[r2SCAN+rVV10] clean TiN(100), Si atom (bonded to 3 H and N, and to N of the surface) of intact adsorbed trisilylamine, adsorption density 0.86 nm⁻² (remark: at best metastable, as a reacted form is lower): min. Si-H bond distance = 1.50 angstrom, largest bond length d(Si–H) = 1.63 angstrom, silicon–nitrogen bond length = 1.83 angstrom, r(Si_ads–N_surf) = 1.75 angstrom, height above the topmost non-hydrogen atom of the adsorbate-free surface = 1.8 angstrom
[r2SCAN-D4//ωB97X-D3(BJ)] dissociative ionization of gaseous ZrH3(SH) to ZrH3⁺ + SH + 2e⁻ by electron impact (remark: not checked against measurements): 0 K thermochemical threshold energy = 11.52 eV
[LAK on r2SCAN geometries] InGaZnO4 (amorphous), O atom (bonded to 3 In; 3.17 Å from the defect) at an O vacancy (charge 0; the missing O was bonded to 2 In and 1 Ga; nearest metals Ga at 1.7 Å, In at 1.9 Å, In at 2.7 Å, In at 3.5 Å and In at 3.6 Å) (remark: such values missed their lab check; a learned potential made the glass): NQCC C_Q for ¹⁷O = 5.05 MHz
[r2SCAN+rVV10//rev-vdW-DF2] the reaction SiI2N(C(CH3)(NCH3))(CH3)* → SiIN(C(CH3)(NCH3))(CH3)* + I* on Si-terminated IrSi(011) (axes b < a < c) (remark: not checked against measurements): reaction energy at infinite separation of the adsorbed species = -0.93 eV
[r2SCAN on HSE06 geometries] α-quartz SiO2 (P3221), C on O's site next to C on Si's site, charge +1, spin 1/2, about C1 symmetry, nucleus: O with 1 C at 1.33 Å and 1 Si at 1.67 Å, 1.33 Å from the atom with the most spin: ¹⁷O quadrupole coupling constant = -9.49 MHz, net unpaired spin inside the atomic Voronoi polyhedron = 0.153 electrons
[HSE06] SiO2/GaN structure with polar interfaces, Ga atom (bonded to 4 N at 1.88 to 2.29 Å; 2.0 Å from the defect's centre; 5.8 Å into the GaN from the interface at the N face (000-1) of GaN) at interstitial H (charge +1; 4.7 Å into the GaN from the interface at the Ga face (0001) of GaN) in a stack (remark: one small model of the interface): ground-state IAO charge of Ga = 0.88 e
[r2SCAN-D4//ωB97X-D3(BJ)] electron-impact ion-pair formation from gas-phase InCl2(OSiH3) yielding InCl2⁻ and rearranged SiH3O⁺ (remark: not checked against measurements): 0 K thermochemical threshold energy = 6.62 eV
[r2SCAN+rVV10] single Au atom on free-standing graphene with a single C vacancy (biaxial tension, 6%) (remark: not checked against measurements; leaving the opening costs more): through-sheet diffusion barrier from where the atom lands = 0.57 eV
[LAK on r2SCAN geometries] amorphous In-Ga-Zn oxide (In:Ga:Zn = 5:1:3), O atom (bonded to 3 In; 2.94 Å from the defect) at an O vacancy holding one H (charge -1; as H on metal; the missing O was bonded to 2 In, 1 Ga and 1 Zn; nearest metals In at 1.8 Å, In at 1.9 Å, In at 2.7 Å, In at 3.3 Å and Ga at 3.6 Å) (remark: such values missed their lab check; a learned potential made the glass; it may ionize in a larger cell; metals trap two of the electrons, and in HSE06 such forms are almost never as stable as charge +1): NQCC C_Q for ¹⁷O = 5.12 MHz
[rev-vdW-DF2] OSiO adsorbed on the Ir (111) facet: shortest O-Ir distance (adsorbate O, surface Ir) = 2.12 angstrom, shortest Si-Ir distance (adsorbate Si, surface Ir) = 2.33 angstrom, length of the O–Si bond in the adsorbed state = 1.62 angstrom
[CCSD(T)//ωB97X-D3(BJ)] the gas-phase dissociative electron attachment e⁻ + RuO4 → RuO3⁻ + O (remark: not checked against measurements; a large triples correction): 0 K thermochemical threshold energy = 1.09 eV
[rev-vdW-DF2] Ru substituting for one Si atom at a depth of 0.6 Å in Si-terminated C54 TiSi2(111), Ru relaxes to an off-site position, axes chosen so that a < b < c (remark: this method missed its lab check on pure metals; the clean surface is partly reconstructed; metastable, as a structure with a displaced host atom lies lower): substitution energy of Ru for Si relative to bulk Ru and bulk Si = 1.10 eV, E_seg (vs. equivalent site 4.4 Å deep, negative when this site is preferred) = 0.00 eV
[ωB97X-D3(BJ)] gaseous Co(C2Me2)(CO)(NO)⁺, doublet, cation of: (2-butyne)(carbonyl)(nitrosyl)cobalt: vibrational zero-point energy = 2.725 eV
[PBEsol on HSE06 geometries] Si (silicon), Y(i) center, charge 0, spin 3/2, about Td symmetry, nucleus: Si with 4 Si at 2.30 to 2.50 Å and 1 Y at 2.57 Å, 2.57 Å from the atom with the most spin, mean of 4 alike (remark: the ground state is unsure; probably depends on the cell's size; the isotropic part lacks core polarization): ²⁹Si isotropic hyperfine coupling constant = -24.0 MHz, A_dip(²⁹Si) (A∥ = A_iso + 2A_dip) = -0.44 MHz
[DD-RSH-CAM] In3AlAs4 (P-43m), B on As's site, an ordered alloy (remark: a further charge may be stable): highest stable defect charge state = 0.00 e, lowest charge state that is stable = -2 e
[HSE06 on r2SCAN geometries] ZnTe (zinc telluride) (F-43m), negative Frank partial dislocation, partial with b = 1/3⟨111⟩ bounding a (111) stacking fault, ξ ∥ ⟨110⟩, lowest-energy core of those found, dipole supercell with cores 20 Å apart (remark: not checked against measurements; a split core, whose energy depends on the cell): average line energy of the Te- and Zn-terminated dislocation cores, sum of core, elastic strain and fault terms = 0.712 eV/Å